Computed values

Calculations on orthorhombic strontium palladium scandium selenide (SrPdScSe3) (space group Cmcm) with DFT (r2SCAN) yield a closest Pd–Se contact distance of 2.48 Å, a closest Sc–Se contact distance of 2.78 Å and a closest Sr–Se contact distance of 3.14 Å.

With DFT (r2SCAN), we obtain for Pt9Ag3B5 (space group P-62m) a closest Pt–B contact distance of 2.24 Å and a closest Pt–Ag contact distance of 2.74 Å.